Computed values

polar Pca2₁ Hf0.5Zr0.5O2 containing Sr on 3.12% of cation sites together with compensating O-site vacancies on 1.56% of O sites, (111) film at 0% biaxial strain, one quasi-random Zr16Hf15SrO63 cell, uniform polarization reversal with oxygen crossing the cation planes, through Pbcm by LDA (remark: the same calculation in r2SCAN+rVV10 missed its lab check; real films switch at far lower fields) → intrinsic coercive field for forward switching, from the steepest slope of the energy path 19.3 MV/cm, Ec,int from the path's maximum slope, backward direction 17.6 MV/cm
Co replacing Al at the coincidence heterointerface of Al3Sc(111) and the Ti-terminated (111) face of TiN, substituting for Al 3.6 Å from the interface plane, one solute atom per 0.87 nm², matched at 1:4 surface cells, rotated by 0°, TiN strained by -3.4% and -3.4% by r2SCAN (remark: not checked against measurements; an idealized interface, with no sites tried inside the TiN) → E_seg vs. substitutional solute in bulk Al3Sc (E_seg < 0: segregation favored) 0.16 eV
reaction RuCl4* + Si* → RuCl3* + SiCl* on Ru/Si-terminated CsCl-type RuSi(110) precovered with 14.4 Si per nm², 0.97 nm² cell by r2SCAN+rVV10//rev-vdW-DF2 (remark: the same calculation in rev-vdW-DF2 missed its lab check on clean surfaces' barriers; the surface itself rearranges; the layer rearranges into a higher form than its reference, and a lower one may exist; an adsorbed state may be short-lived; only an estimate, as no saddle converged) → reverse Ea relative to isolated adsorbed products 4.64 eV
gaseous In(dmae), name: (2-dimethylaminoethoxo)indium by G0W0@ωB97X-D3(BJ)//ωB97X-D3(BJ) → electron binding energy of occupied level 1, numbered downward from the highest with degenerate levels taken together 7.9 eV
amorphous SiO2 layer between (110)-oriented molybdenum electrodes with an additional 1.8 oxygen atoms per square nanometre, O atom (bonded to 2 Si at 1.62 Å and 1 La at 2.91 Å; bonded to the added La; 3.8 Å into the amorphous SiO2 from the electrode's outer plane) at La on Mo's site (1.6 Å into the amorphous SiO2 from the electrode's outer plane) in a stack by PBEsol ΔSCF on r2SCAN geometries (remark: atoms' shifts narrowly missed their lab check; one small model of the interface; the stack has a lower, rebuilt form; includes a wider rearrangement of the stack; atoms move off their sites) → XPS binding-energy shift of O 1s from the same atom's defect-free value 0.60 eV, initial-state O 1s binding energy shift relative to the same atom in the defect-free structure 0.93 eV, final-state contribution to the O 1s core-level shift relative to the same atom without the defect -0.33 eV
4H-SiC, C–Sc defect pair (C_i–Sc_Si), 4H polytype, charge 0, spin 1/2, on the quasi-cubic site of Si, about Cs symmetry by DD-PBE0 on HSE06 geometries → integrated spin density summed over all C sites 0.70 electrons, integrated spin density summed over all Sc sites 0.15 electrons, integrated spin density summed over all Si sites 0.15 electrons
alpha-quartz GeO2, H–Y defect pair (H_i–Y_Ge), in its lowest form at each charge by r2SCAN (remark: not checked against measurements) → relaxation volume in charge state 0 19.3 Å3, biaxial strain coefficient of the formation energy, (001) plane, tensile strain positive, charge state q = 0 -73 meV/%, strain sensitivity of the defect formation energy under [100] uniaxial tensile stress, signed minimum over orientations (q = 0) -62 meV/%, strain derivative of the defect formation energy for uniaxial stress along [100] (tensile strain positive), charge state 0, maximum over defect orientations 31 meV/%
clean (111)B surface of GaAs with 2×2 reconstruction, reaction H2O(g) → OH* + H* (dissociative adsorption) at two atoms of one trimer (bare As and bare As), 1.66 nm² cell by RPBE//r2SCAN+rVV10 (remark: r2SCAN+rVV10 missed its lab check on barriers) → activation barrier from the adsorbed state 2.35 eV, TS energy vs. separated reactants 2.42 eV, overall energy barrier (largest rise from any state to a later one) 2.42 eV
ordered Ga0.75Al0.25P (P-43m), Zn replacing Al (Zn_Al), an ordered alloy by HSE06 + a hydrogenic model with r2SCAN's band mass (remark: not checked against measurements) → acceptor ionization energy (0/-) 0.08 eV, (0/-) thermodynamic transition level below the conduction band edge 2.21 eV
m-ZrO2, Cr replacing Zr (Cr_Zr), charge -1, spin 3/2, about C1 symmetry, nucleus: O with 1 Cr at 1.94 Å and 2 Zr at 2.05 to 2.07 Å, 1.94 Å from the atom with the most spin by HSE06 → smallest-magnitude principal value of the ¹⁷O hyperfine tensor -0.18 MHz, ¹⁷O HFC principal value Aii (second largest in magnitude) 1.07 MHz, ¹⁷O principal hyperfine coupling constant (largest in magnitude) 6.63 MHz, core-polarization contribution to the ¹⁷O isotropic hyperfine coupling constant -0.47 MHz
EtSH adsorbed on α-quartz SiO2(10-10) with 7.6 vicinal silanols per nm², coverage 0.76 per nm², intact by ωB97M-V//r2SCAN+rVV10 (remark: the same calculation in r2SCAN+rVV10 missed its lab check) → adsorption energy, defined as E(adsorbate/surface) − E(surface) − E(free adsorbate) -0.49 eV
aqueous-phase hydrolysis of the Ge-O linkage by water in the GeH2(SiH3)-OH cluster representing SiGe, 3 further explicit waters, in pure water, associative path by PBE0-D3(BJ)/SMD//B3LYP-D4 (remark: this method missed its lab check) → relative Gibbs energy of the pre-reactive complex (25 °C, separated reactants as zero) 10.8 kJ mol⁻¹, relative Gibbs energy of the intermediate adduct (25 °C, separated reactants taken as zero) 98.5 kJ mol⁻¹, relative Gibbs energy of the post-reaction complex (25 °C, separated reactants as zero) 9.5 kJ mol⁻¹